Formula & Symmetry & Case & Theory & Remark & Calculated E$_{g}$ [eV] & lab value \\
\hline
cubic K$_{2}$AgRuF$_{6}$ & Fm$\bar{3}$m, No. 225 & - & SCAN & - & 0.0 & - \\
monoclinic In$_{2}$GaYN$_{4}$ & Pm, No. 6 & - & GW (G0W0 from PBE) & - & 1.2 & - \\
tetragonal TeBr$_{2}$ & P4$_{2}$/mnm, No. 136 & under 4 GPa & HSE06 & - & 0.7 & - \\
trigonal B$_{3}$PSb$_{2}$ & P3m1, No. 156 & - & r2SCAN & - & 0.6 & - \\
monoclinic HfZr$_{3}$O$_{8}$ & P2, No. 3 & - & optB88-vdW & - & 4.4 & - \\
orthorhombic MnFe$_{2}$Ni & Pmmm, No. 47 & - & PBE & doubtful & 0.0 & - \\
rhombohedral NaYAsBr & R3m, No. 160 & under 4 GPa & PBEsol0 & - & 3.0 & - \\
B1 ScN & - & (001) in-plane biaxial strain of -1.5% & B3LYP & - & 1.3 & unstrained ScN (Fm-3m): band gap = 0.9 eV \\
orthorhombic ZrGe$_{2}$SiO$_{8}$ & Cmmm, No. 65 & (001) in-plane biaxial strain of -0.8% & PBE & - & 2.2 & - \\
hexagonal ZrFe$_{6}$Ge$_{6}$ & P6/mmm, No. 191 & - & TPSS & - & 0.0 & - \\
cubic RbCdF$_{3}$ & Pm$\bar{3}$m, No. 221 & in the RbZnF$_{3}$ lattice & PBE+U & - & 3.4 & - \\
tetragonal Ba$_{2}$TiSnO$_{6}$ & P4/mmm, No. 123 & - & PBEsol+U & - & 1.6 & - \\
tetragonal BaPbTi$_{2}$O$_{6}$ & I4mm, No. 107 & - & HSE06 & - & 3.1 & - \\
orthorhombic ZrSnO$_{4}$ & Cmmm, No. 65 & - & PBEsol & - & 2.2 & - \\
orthorhombic ScNbH$_{2}$ & Pmmm, No. 47 & (100) in-plane biaxial strain of +1.2% & r2SCAN & - & 0.0 & - \\
orthorhombic B$_{2}$NP & Cmm2, No. 35 & under 3 GPa & GFN1-xTB (tight binding) & - & 0.7 & - \\